Simulation summary

When orthorhombic PdCuZn₃ (Pnma) is calculated with r2SCAN meta-GGA, the ρλ along the worst axis is 10.7 ×10⁻¹⁶ Ω m².
When orthorhombic Ba₂Pd₄Si₃ (Cmce) is calculated with r2SCAN meta-GGA, the ⟨V_Bader⟩(Ba) is 23.6 Å^3, the ⟨V_Bader⟩(Pd) is 20.5 Å^3 and the ⟨V_Bader⟩(Si) is 17.4 Å^3.
When triclinic CuAm₂(SO₄)₂(TeO₃)₂ (P-1) is calculated with r2SCAN meta-GGA, the E_f is -1.82 eV atom⁻¹.
We ran r2SCAN meta-GGA on hexagonal LaMg₄Ag (P-62m) and found that its volume-normalized absorption cross section of a small nanosphere in water (400–700 nm) is 23 μm²/μm³ and its volume-normalized absorption cross section of a small nanosphere in water (700–1350 nm) is 4.6 μm²/μm³.
We ran r2SCAN+rVV10 on monoclinic Cs₂Dy₂NpS₆ (C2/m) (remark: 4f levels left out) and found that its energy above the convex hull is 0.0 meV/atom, its volumetric mass density is 4.98 g/cc, its net magnetic moment excluding 4f moments is 0.00 μB per formula unit and its E_form (SOC) is -2.084 eV atom⁻¹.
We ran r2SCAN meta-GGA on rhombohedral Sc₄Co₃ (R-3m) and found that its ρλ along the worst axis is 38.6 ×10⁻¹⁶ Ω m².
When monoclinic Na₅TcO₆ (C2/m) is calculated with r2SCAN shifted to the HSE06 gap, the refractive index at 589 nm at 52° to the c axis is 2.41, the refractive index along the b axis at 589 nm is 2.43 and the refractive index at 589 nm in a direction 31° from the a axis is 2.46.
When orthorhombic BaNi₂Ga₂ (Fddd) is calculated with r2SCAN meta-GGA, the ρλ along the worst axis is 18.6 ×10⁻¹⁶ Ω m².
When monoclinic Cs₂PuBr₅Cl (Cm) is calculated with r2SCAN+U, the dNN(Pu–Cl) is 2.59 Å, the dNN(Pu–Br) is 2.76 Å and the dNN(Cs–Cl) is 3.80 Å.
When cubic Nb₆BiSb (Pm-3) is calculated with r2SCAN meta-GGA, the electric field gradient Vzz at Nb is -1.44 ×10²¹ V/m², the asymmetry parameter of the electric field gradient at Nb is 0.10, the magnitude of the Nb quadrupole coupling constant is 11.1 MHz, the Nb NQR frequency ν_NQR (highest line) is 1.85 MHz, the electric field gradient Vzz at Bi is 0.00 ×10²¹ V/m² and the electric field gradient Vzz at Sb is 0.00 ×10²¹ V/m².
When orthorhombic cesium tetrabromozincate (Pnma) is calculated with r2SCAN+rVV10, the electron band mass is 0.38 m0.
When Pd3Pt6Ag (P-3m1) is calculated with r2SCAN meta-GGA, the number of 4d electrons per palladium atom in filled states is 9.2, the palladium 4d band centre (filled states only, Fermi level at zero) is -2.65 eV, the number of 5d electrons per platinum atom in filled states is 8.9, the platinum 5d band centre (filled states only, Fermi level at zero) is -3.22 eV, the number of 4d electrons per silver atom in filled states is 9.8 and the silver 4d band centre (filled states only, Fermi level at zero) is -4.46 eV.